DFT results

r²SCAN molecular dynamics predicts that the recoil ejection of Mo from the surface of clean Mo(211) (Mo kicked along the outward surface normal with 9.333 eV, bonded by 12 Mo-Mo bonds, 1.05 Å beneath the topmost atom, 0.97 nm² supercell, T = 0 K, single trajectory) has a force pulling the Mo back (at 13.67 fs) of 3.09 eV/Å, a force pulling the Mo back (at 25.2 fs) of 2.18 eV/Å, a force pulling the Mo back (at 40.13 fs) of 1.12 eV/Å, a force pulling the Mo back (at 53.23 fs) of 1.61 eV/Å, a force pulling the Mo back (at 70.12 fs) of 2.03 eV/Å and a force pulling the Mo back (at 89.11 fs) of 1.97 eV/Å.